K₃ClI₂ [P3̄m1, no. 164], S dopant on an I site (S(I)), 1 of 8 replaced by r²SCAN+D3(BJ) -> total spin moment per cell 1 μB, maximum local spin moment 0.787 μB
BiSb₃Se₂Te₄ [Cm, no. 8], neutral missing Sb atom (V(Sb)) (site 3 of 3), cell size N_atoms = 30 by r²SCANh -> total spin moment per cell 1 μB, maximum local spin moment 0.073 μB
Mg₄SnSi₃N₈ [P4̄, no. 81], neutral H interstitial defect (Hᵢ), cell size N_atoms = 32 by r²SCAN -> total spin moment per cell 1 μB, maximum local spin moment 0.252 μB
W₃MoSSe₇ [P3m1, no. 156], neutral missing W atom (V(W)) (site 2 of 3), cell size N_atoms = 36 by PBE+D3(BJ) (remark: doubtful) -> total spin moment per cell 0.373 μB, maximum local spin moment 0.045 μB
Ba₃SrH₆N₂Se₁₂ [P6̄, no. 174], P dopant on a Se site (P(Se)) (2-fold site), 1 of 12 replaced by GGA-PBE -> total spin moment per cell 1 μB, maximum local spin moment 0.145 μB
GaAl3P4 [P1], neutral Ga-on-P antisite (site 2 of 4), 32-atom cell by r²SCAN+D3(BJ) -> total spin moment per cell 2 μB, maximum local spin moment 0.283 μB
manganese(IV) oxide [P4₂nm, no. 102], neutral missing Mn atom (V(Mn)), cell size N_atoms = 36 by r²SCAN -> total spin moment per cell 1.001 μB, maximum local spin moment 2.687 μB
Bi2Ti4O11 [C2/m], neutral Bi vacancy, 34-atom cell by r²SCAN -> total spin moment per cell 1 μB, maximum local spin moment 0.593 μB
Li4Nb3Mn3Te2O16 [Cm], neutral Li vacancy (site 2 of 4), 28-atom cell by LAK (remark: not the ground state) -> total spin moment per cell 15 μB, maximum local spin moment 4.493 μB
Si9Ge3N16 [P1], neutral N vacancy (site 8 of 16), 28-atom cell by GGA-PBEsol -> total spin moment per cell 1 μB, maximum local spin moment 0.160 μB
fluorite-type strontium difluoride, Se dopant on a F site (Se(F)), 1 of 16 replaced by BLYP -> total spin moment per cell 1 μB, maximum local spin moment 0.560 μB
dilithium cyanamide [I4/mmm, no. 139], Si dopant on a N site (Si(N)), 1 of 18 replaced by DFT-LDA -> total spin moment per cell 1 μB, maximum local spin moment 0.485 μB